DFT results

Q: What does DFT-r2SCAN give for Ti3V3Ir2 (R32)?
A: The DOS within ~0.2 eV of EF is 0.829 states/eV per atom.

Task: estimate the DFT-r2SCAN result for ZrRhGa (P-6m2).
Answer: DOS within ~0.2 eV of EF 0.631 states/eV per atom, average electron speed at the Fermi level 4.803 10⁵ m/s, Voigt–Reuss–Hill shear modulus 49.67 GPa, Young's modulus (Voigt–Reuss–Hill average) 134.9 GPa, relative energy vs. the P-62m polymorph 103.9 meV atom⁻¹ and VRH Poisson's ratio 0.358

Q: What does BEEF-vdW give for V2CrFe (Fm-3m, no. 225) (+1.5% shear strain between [110] and [001])?
A: The DOS within ~0.2 eV of EF is 0.532 states/eV per atom, the average electron speed at the Fermi level is 2.608 10⁵ m/s, the strain energy is 0.657 meV atom⁻¹ and the shear stress is 1.193 GPa.

Q: What does r2SCAN+rVV10 give for Mn5Ru (P-62m, no. 189)?
A: The DOS within ~0.2 eV of EF is 1.197 states/eV per atom.

Task: estimate the HSE06+D3(BJ) result for PbP (R-3m, no. 166).
Answer: DOS within ~0.2 eV of EF 0.179 states/eV per atom and average electron speed at the Fermi level 7.767 10⁵ m/s

Task: estimate the DFT-HSE06 result for InAlPSb (P2_1/m, no. 11) (+2% biaxial strain in the (001) plane, other dimensions held).
Answer: DOS within ~0.2 eV of EF 0.233 states/eV per atom, strain energy 7.353 meV atom⁻¹ and average in-plane stress (σxx + σyy)/2 (tensile > 0) 2.431 GPa

Q: What does DFT-HSE06 give for MoNi3 (Pmmn, no. 59)?
A: The DOS within ~0.2 eV of EF is 0.463 states/eV per atom, the Voigt–Reuss–Hill shear modulus is 102.2 GPa, the Young's modulus (Voigt–Reuss–Hill average) is 270.5 GPa, the VRH Poisson's ratio is 0.324, the longitudinal wave speed cL in a polycrystal is 6.300 km s⁻¹ and the polycrystalline shear wave velocity is 3.215 km s⁻¹.

Q: What does WC give for MnAl6Pb2 (P-62m, no. 189)?
A: The DOS within ~0.2 eV of EF is 0.360 states/eV per atom, the spin polarisation in the vicinity of the Fermi level is -10.45 % and the largest atomic spin magnetic moment is 0.642 Bohr magnetons.

Q: What does optB88-vdW give for Ca2NiN2 (C2/m, no. 12)?
A: The DOS within ~0.2 eV of EF is 0.382 states/eV per atom.

Task: estimate the DFT-PBEsol result for TiPdAu6 (C2/m, no. 12) (-2% uniaxial strain along [100]).
Answer: DOS within ~0.2 eV of EF 0.573 states/eV per atom, strain energy 1.831 meV atom⁻¹ and uniaxial normal stress (compression negative) -1.809 GPa

Task: estimate the GAM result for La2Ni2Au (Cmmm, no. 65) (-0.8% biaxial strain in the (001) plane).
Answer: DOS within ~0.2 eV of EF 0.886 states/eV per atom, strain energy 1.364 meV atom⁻¹ and average in-plane stress (σxx + σyy)/2 (tensile > 0) -0.669 GPa

Q: What does HSEsol give for SrCuSn (P63/mmc)?
A: The DOS within ~0.2 eV of EF is 0.555 states/eV per atom, the elastic stiffness constant C11 is 69.34 GPa, the elastic stiffness constant C12 is 75.32 GPa, the elastic stiffness constant C13 is 28.18 GPa, the elastic stiffness constant C33 is 56.95 GPa and the elastic stiffness constant C44 is 26.47 GPa.